Computed values

Crystal	Space group	Functional	Result
SrPdAuGa2	P4/nmm	DFT (r2SCAN)	plasma frequency 4.77 eV; root-mean-square Fermi velocity 6.66 ×10⁵ m/s; resistivity–mean free path product (ρλ) 14.9 ×10⁻¹⁶ Ω m²; minimum plasma frequency 3.28 eV; max. plasma freq. 5.37 eV; ρλ along the most favorable axis 11.8 ×10⁻¹⁶ Ω m²
KCdAu3(CN)6	#149	r²SCAN + spin-orbit coupling	energy separation of the spin-split valence bands 0.00 meV; energy separation of the spin-split conduction bands 0.00 meV
Cs5AgPoO2	#123	r²SCAN+rVV10	VB1–VB2 splitting 0.00 eV
rubidium magnesium plutonium bromide Rb3Mg2PuBr9	#164	hybrid DFT (HSE06)	calculated direct band gap 0.90 eV
cesium tungsten hydride Cs3WH8	#121	DFT (r2SCAN)	ΔEf -0.25 eV per atom
LaInPo2	Amm2	r²SCAN+rVV10	a-axis hole mass mh,a 0.11 m_0; hole effective mass along [010] 0.17 m_0; mh* along c 2.1 m_0
ZnCm2TiO6	#14	DFT (r2SCAN)	net magnetic moment 0.00 μB per formula unit
RuPdZnAl intermetallic	#216	DFT (r2SCAN)	modulus of rigidity 98.1 GPa; Young modulus 252 GPa; Poisson's coefficient ν 0.28; mass per unit volume 9.21 g/cc; bulk modulus B 194 GPa; elastic anisotropy (universal index) 0.17
CaZnSnF6	P312	DFT (r2SCAN)	mean Bader charge on calcium atoms 1.67 e; mean Bader charge on zinc atoms 1.51 e; mean Bader charge on tin atoms 1.69 e; mean Bader charge on fluorine atoms -0.81 e
iron monosilicide	#12	DFT (r2SCAN)	dNN(Fe–Si) 2.36 Å
ytterbium copper oxide Yb2Cu2O5	#33	DFT (r2SCAN)	mh* along c 5.1 m_0; a-axis hole mass mh,a 7.3 m_0; hole effective mass along [010] 7.5 m_0
Ba2Pd6SbTe	#12	DFT (r2SCAN)	mean Bader charge on barium atoms 1.36 e; mean Bader charge on palladium atoms -0.43 e; mean Bader charge on antimony atoms 0.10 e; mean Bader charge on tellurium atoms -0.22 e